Simulation summary

trigonal CsCu3S2 (P-3m1), temperature: 300
functional: Boltzmann equation in r²SCAN
direction-averaged lattice contribution to the thermal conductivity at 300 K from Boltzmann transport theory at the r2SCAN level: 1.42 W/m-K
worst-direction phonon thermal conductivity kph at 300 K (Boltzmann transport, r2SCAN): 1.13 W/m-K
lattice thermal conductivity anisotropy ratio κ_max/κ_min at 300 K (BTE, r2SCAN): 1.39
r2SCAN BTE mode-averaged phonon linewidth normalized by frequency at 300 K: 4.43 %
relative coherence contribution to the lattice thermal conductivity at 300 K (BTE, r2SCAN): 10.55 %

tetragonal InSnTaO6 (P42nm), temperature: 300
functional: Boltzmann equation in r²SCAN
direction-averaged lattice contribution to the thermal conductivity at 300 K from Boltzmann transport theory at the r2SCAN level: 16.70 W/m-K
smallest principal value of the lattice thermal conductivity tensor at 300 K calculated with the r²SCAN functional: 16.4 W/m-K
lattice thermal conductivity anisotropy ratio κ_max/κ_min at 300 K (BTE, r2SCAN): 1.05
r2SCAN BTE mode-averaged phonon linewidth normalized by frequency at 300 K: 1.39 %
relative coherence contribution to the lattice thermal conductivity at 300 K (BTE, r2SCAN): 3.10 %

orthorhombic Rb2PtSe2 (Immm), temperature: 300
functional: Boltzmann equation in r²SCAN+rVV10
direction-averaged lattice contribution to the thermal conductivity at 300 K from Boltzmann transport theory at the r2SCAN level: 2.72 W/m-K
worst-direction phonon thermal conductivity kph at 300 K (Boltzmann transport, r2SCAN): 1.47 W/m-K
lattice thermal conductivity anisotropy ratio κ_max/κ_min at 300 K (BTE, r2SCAN): 3.43
r2SCAN BTE mode-averaged phonon linewidth normalized by frequency at 300 K: 1.83 %
relative coherence contribution to the lattice thermal conductivity at 300 K (BTE, r2SCAN): 2.57 %

tetragonal SrPb4Se5 (I4/m), temperature: 300
functional: Boltzmann equation in r²SCAN+rVV10
direction-averaged lattice contribution to the thermal conductivity at 300 K from Boltzmann transport theory at the r2SCAN level: 1.27 W/m-K
worst-direction phonon thermal conductivity kph at 300 K (Boltzmann transport, r2SCAN): 1.18 W/m-K
lattice thermal conductivity anisotropy ratio κ_max/κ_min at 300 K (BTE, r2SCAN): 1.21
r2SCAN BTE mode-averaged phonon linewidth normalized by frequency at 300 K: 7.28 %
relative coherence contribution to the lattice thermal conductivity at 300 K (BTE, r2SCAN): 21.60 %